Simulation summary

When Ti5TaAl2C4 (space group P-3m1) is calculated with DFT (r2SCAN), the resistivity from phonons at 300 K (in the basal plane) is 23.90 μΩ cm, the resistivity from phonons at 300 K (along c) is 58.29 μΩ cm, the electron-phonon coupling constant λ is 0.267 and the electrons' mean free path at 300 K is 7.845 nm.
When SnZn4Te5 (space group No. 139) is calculated with DFT (PBEsol), the formation energy is -0.16 eV/atom.
We ran DFT (PBEsol) on RhReZr2 (space group No. 123) (at the lattice parameters of Zr2FeRh) (remark: without LO-TO splitting) and found that its highest zone-center phonon is 287 cm-1.
We ran HSE12s on Ge2Si3 (space group No. 8) and found that its volume is 21.1 Å³/atom.
When Ti4C2PS (space group P-6m2) is calculated with DFT (r2SCAN), the calculated band gap is 0.00 eV.
We ran DFT (PBEsol) on Rh2Re (space group No. 63) ((010) plane strained biaxially by +1%) and found that its lowest optical phonon at the zone centre (negative if imaginary) is 104.5 cm⁻¹.
We ran DFT (r2SCAN) on B1 quicklime and found that its mean lattice thermal conductivity at 300 K is 30.73 W/(m K) and its mean lattice thermal conductivity at 300 K with a single isotope of each element is 32.25 W/(m K). Measurements on CaO (Fm-3m) find a thermal conductivity of 14 W/(m K) (ceramic, pore-free).
When V2B3 (space group Cmcm) (+2% uniaxial strain along [100]) is calculated with PET-OMat-S (machine-learned potential) (remark: without LO-TO splitting), the highest zone-center phonon is 921 cm-1.
When GaSrB2S6 (space group No. 148) is calculated with hybrid DFT (HSE06), the formation energy is -0.66 eV/atom.
We ran BEEF-vdW on TiNb2TaC4 (space group No. 156) and found that its volume is 12.8 Å³/atom.
We ran r2SCAN+rVV10 on RhCaP (space group No. 109) and found that its formation energy is -1.11 eV/atom.
We ran DFT (r2SCAN) on InV2N (space group No. 194) and found that its density is 7.343 g/cm³, its mean distance to the nearest neighbour is 2.229 Å, its lattice constant a is 3.012 Å, its lattice constant c is 13.28 Å and its mean distance from the V site to its 3 nearest neighbours is 2.006 Å.
When MoWS4 (space group No. 187) is calculated with GFN1-xTB (tight binding) (remark: doubtful: it relaxed to a cell whose proportions differ from the given one's by over 8%), the lowest optical phonon at the zone centre (negative if imaginary) is 22.72 cm⁻¹.
We ran DFT (r2SCAN) on InZrSeS (space group No. 160) and found that its density of states within about 0.2 eV of the Fermi level is 0.471 states/eV per atom, its mean Fermi velocity is 4.609 10⁵ m/s, its Drude plasma energy (mean over directions) is 3.503 eV, its Drude plasma energy (in the basal plane) is 4.099 eV, its Drude plasma energy (along c) is 1.791 eV and its resistivity times mean free path, ρλ (mean over directions) is 19.97 10⁻¹⁶ Ω m².
We ran optB88-vdW on PbZnCdO4 (space group No. 74) (remark: doubtful: it includes the strain energy of another functional's geometry) and found that its formation energy is -1.34 eV/atom.
When CsK2As (space group Fm-3m) (on the lattice of CsK2Sb) is calculated with HSEsol, the calculated smallest direct gap is 0.867 eV.